First-principles data

crystal & system & functional & remark & result \\
\hline
hydroxyl-covered monoclinic ZrO₂(1̄11) with a bridging OH density of 4.5 × 10¹⁴ cm⁻² & surface O atom (bonded to H and Zr, and to Ta of the adsorbate; 0.8 Å above the adsorbate-free surface's top heavy atom) beside intact adsorbed Ta(NMe2)5, adsorbed at an areal density of 0.75/nm² & HSE06 ΔSCF on r2SCAN+rVV10 geometries & its lab check passed, but had no case like this; at best metastable, as a reacted form is lower; a bond of the surface opens & core-level O 1s binding energy (from the vacuum level of the adsorbate-free surface, calibrated to one measured line) 535.40 eV; core-level O 1s binding-energy shift (relative to the substrate's own line) 0.76 eV \\
amorphous HfO₂ surface with F at an areal density of 6.7 atoms/nm² & O atom (bonded to N, and to Hf of the surface) of intact adsorbed N2O, adsorbed at an areal density of 0.84/nm² & r2SCAN ΔSCF on r2SCAN+rVV10 geometries & its lab check passed, but had no case like this; one small patch, and a learned potential made the glass; the surface is metastable, as it has a lower form & core-level O 1s binding energy (from the vacuum level of the adsorbate-free surface, calibrated to one measured line) 541.74 eV; core-level O 1s binding-energy shift (relative to the substrate's own line) 6.11 eV; initial-state part of the O 1s shift (relative to the substrate's own line) 4.04 eV; final-state (screening) part of the O 1s shift (relative to the substrate's own line) 2.07 eV \\
Ta₂O₅ (amorphous, 4.7 surface OH per nm²) & surface O atom (bonded to 2 Ta, and to Ti of the adsorbate; 2.6 Å below the adsorbate-free surface's top heavy atom) beside the adsorbed product of the step O-H* + Ti(OiPr)4 → O-Ti(OiPr)3* + iPrOH, adsorbed at an areal density of 0.79/nm² & HSE06 ΔSCF on r2SCAN+rVV10 geometries & its lab check passed, but had no case like this; one small patch, and a learned potential made the glass; the surface is metastable, as it has a lower form; the product may have lower forms & core-level O 1s binding energy (from the vacuum level of the adsorbate-free surface, calibrated to one measured line) 535.62 eV; core-level O 1s binding-energy shift (relative to the substrate's own line) 0.30 eV \\
bare h-La₂O₃(0001) & surface O atom (bonded to N of the adsorbate; 2.7 Å above the adsorbate-free surface's top heavy atom) beside reacted NF3 (split into NO (with O from the slab, on La and O) and 3 × F (on La)), adsorbed at an areal density of 0.83/nm² & PBEsol ΔSCF on r2SCAN+rVV10 geometries & its lab check passed, but had no case like this; other products may be lower; a little less sure, as it converged slowly & core-level O 1s binding energy (from the vacuum level of the adsorbate-free surface, calibrated to one measured line) 537.39 eV \\
SiO₂ (amorphous, 4.1 surface OH per nm²) & O atom (in C2H7O3Si; bonded to H and Si; donating an H bond to O) of the adsorbed product of the step O-Si(OMe)3* + H2O → O-Si(OH)(OMe)2* + MeOH (earlier: Si(OMe)4 binds at O-H and loses OMe as MeOH), adsorbed at an areal density of 0.69/nm² & PBEsol ΔSCF on r2SCAN+rVV10 geometries & its lab check passed, but had no case like this; one small patch, and a learned potential made the glass; the surface is metastable, as it has a lower form; the product may have lower forms & core-level O 1s binding energy (from the vacuum level of the adsorbate-free surface, calibrated to one measured line) 537.96 eV; core-level O 1s binding-energy shift (relative to the substrate's own line) -0.21 eV \\
bare rutile TiO2(110) & surface O atom (bonded to 2 Ti, and to Ti of the adsorbate; level with the adsorbate-free surface's top heavy atom; one of 2 alike) beside the adsorbed product of the step TiCl4 → TiCl3* + Cl*, coverage 0.87 per nm² & r2SCAN ΔSCF on r2SCAN+rVV10 geometries & its lab check passed, but had no case like this; the product may have lower forms & core-level O 1s binding energy (from the vacuum level of the adsorbate-free surface, calibrated to one measured line) 535.94 eV; core-level O 1s binding-energy shift (relative to the substrate's own line) -0.12 eV; initial-state part of the O 1s shift (relative to the substrate's own line) -0.14 eV; final-state (screening) part of the O 1s shift (relative to the substrate's own line) 0.02 eV \\
bare a-Al₂O₃ surface & surface O atom (bonded to 2 Al, and to B of the adsorbate; 0.2 Å above the adsorbate-free surface's top heavy atom; one of 2 alike) beside reacted BCl3 (split into BCl2 (on Al and O) and Cl (on Al)), adsorbed at an areal density of 0.90/nm² & PBEsol ΔSCF on r2SCAN+rVV10 geometries & its lab check passed, but had no case like this; one small patch, and a learned potential made the glass; other products may be lower & core-level O 1s binding energy (from the vacuum level of the adsorbate-free surface, calibrated to one measured line) 538.11 eV; core-level O 1s binding-energy shift (relative to the substrate's own line) 1.22 eV \\
hydroxylated wurtzite ZnO(0001) surface with 5.6 OH per nm² in bridge sites & surface O atom (bonded to 2 H and Zn; donating an H bond to O; 0.6 Å above the adsorbate-free surface's top heavy atom) beside intact adsorbed BCl3, adsorbed at an areal density of 0.92/nm² & PBEsol ΔSCF on r2SCAN+rVV10 geometries & its lab check passed, but had no case like this; the slab has an unscreened polarization field; the slab's own field lowers the top's lines by roughly 0.2 eV against the substrate's; at best metastable, as a reacted form is lower; a bond of the surface opens & core-level O 1s binding energy (from the vacuum level of the adsorbate-free surface, calibrated to one measured line) 536.11 eV; core-level O 1s binding-energy shift (relative to the substrate's own line) 2.59 eV \\
Si(100)-(2×1):F with F–Si–Si–F dimers & O atom (in C5H2F6O2; bonded to C, and to Si of the surface; accepting an H bond from O) of reacted hexafluoroacetylacetone (enol) (inserted into a surface Si-Si bond), adsorbed at an areal density of 0.85/nm² & r2SCAN ΔSCF on r2SCAN+rVV10 geometries & its lab check passed, but had no case like this; other products may be lower & core-level O 1s binding energy (from the vacuum level of the adsorbate-free surface, calibrated to one measured line) 538.48 eV \\